Computed values

With a learned potential (on structures that it relaxed and DFT didn't), we obtain for zinc peroxide (space group Pa-3, #205) (ion: O, by: vacancy, charge: 0, directions: 3) a migration barrier for O by vacancies in a neutral cell in all three directions, by a learned potential of 1.99 eV.